Computed values

## Be$_{3}$B$_{2}$O$_{3}$N$_{2}$ (space group R3m, rhombohedral), Li$_{Be}$ center
the study of a defect (r²SCAN, against HSE06's band edges) results
energy of formation of the defect with the Fermi energy at the gap centre, in the growth limit that favours it: -1.28 eV

## BS (space group R3m, rhombohedral), H$_{i}$ center
the study of a defect (r²SCAN+rVV10, against HSE06's band edges) results
energy of formation of the defect with the Fermi energy at the gap centre, in the growth limit that favours it: 2.66 eV

## Ba$_{4}$SiSb$_{4}$ (space group P4$_{2}$/nmc, tetragonal), H$_{i}$ center
the study of a defect (r²SCAN, against HSE06's band edges) results
energy of formation of the defect with the Fermi energy at the gap centre, in the growth limit that favours it: 0.85 eV

## tetradymite (Bi2Te2S) (space group R-3m), interstitial H
the study of a defect (r²SCAN+rVV10, against HSE06's band edges) results
energy of formation of the defect with the Fermi energy at the gap centre, in the growth limit that favours it: 1.39 eV

## Al$_{16}$P$_{8}$I$_{13}$Br$_{11}$ (space group P1, triclinic), Te$_{I}$ center
the study of a defect (r²SCAN, against HSE06's band edges) results
energy of formation of the defect with the Fermi energy at the gap centre, in the growth limit that favours it: 0.73 eV

## GeSi$_{15}$C$_{16}$ (space group P3m1, trigonal), B$_{C}$ center
the study of a defect (r²SCAN+rVV10, against HSE06's band edges, with one trapped carrier's self-interaction removed) results
energy of formation of the defect with the Fermi energy at the gap centre, in the growth limit that favours it: 1.87 eV

## BSb (space group F-43m), interstitial H
the study of a defect (r²SCAN+rVV10, against HSE06's band edges) results
energy of formation of the defect with the Fermi energy at the gap centre, in the growth limit that favours it: 2.46 eV

## BaSr$_{3}$Ti$_{2}$Ge$_{2}$O$_{12}$ (space group Pn$\bar{3}$m, cubic), Na$_{Sr}$ center
the study of a defect (r²SCAN, against HSE06's band edges, with one trapped carrier's self-interaction removed) results
energy of formation of the defect with the Fermi energy at the gap centre, in the growth limit that favours it: 0.13 eV

## CaGeO3 (space group I41/a), interstitial Ni
the study of a defect (r²SCAN, against HSE06's band edges) results
energy of formation of the defect with the Fermi energy at the gap centre, in the growth limit that favours it: 2.12 eV
interstitial incorporation energy of nickel from its elemental phase, with the Fermi level at the centre of the band gap: 2.12 eV

## Sn3Ta2O8 (space group C2/c), N on O's site
the study of a defect (r²SCAN+rVV10, against HSE06's band edges, with one trapped carrier's self-interaction removed) results
energy of formation of the defect with the Fermi energy at the gap centre, in the growth limit that favours it: 2.00 eV

## ZrAs2O5 (space group C2/c), Ge on As's site
the study of a defect (r²SCAN, against HSE06's band edges) results
energy of formation of the defect with the Fermi energy at the gap centre, in the growth limit that favours it: 1.30 eV

## SrLaAlGeO$_{6}$ (space group P4/nmm, tetragonal), Ru$_{i}$ center
the study of a defect (r²SCAN, against HSE06's band edges) results
energy of formation of the defect with the Fermi energy at the gap centre, in the growth limit that favours it: 7.86 eV
interstitial incorporation energy of ruthenium from its elemental phase, with the Fermi level at the centre of the band gap: 7.86 eV

## ZnUO$_{4}$ (space group P2$_{1}$/c, monoclinic), Li$_{Zn}$ center
the study of a defect (r²SCAN, against HSE06's band edges) results
energy of formation of the defect with the Fermi energy at the gap centre, in the growth limit that favours it: 0.41 eV

## ScAsS3 (space group Pnma), Ge on As's site
the study of a defect (r²SCAN+rVV10, against HSE06's band edges) results
energy of formation of the defect with the Fermi energy at the gap centre, in the growth limit that favours it: 0.67 eV

## Y$_{3}$TaO$_{7}$ (space group C222$_{1}$, orthorhombic), H$_{i}$ center
the study of a defect (r²SCAN, against HSE06's band edges) results
energy of formation of the defect with the Fermi energy at the gap centre, in the growth limit that favours it: 0.77 eV

## Na$_{3}$PoF (space group Pm$\bar{3}$m, cubic), H$_{i}$ center
the study of a defect (r²SCAN+rVV10, against HSE06's band edges, with one trapped carrier's self-interaction removed) results
energy of formation of the defect with the Fermi energy at the gap centre, in the growth limit that favours it: 1.92 eV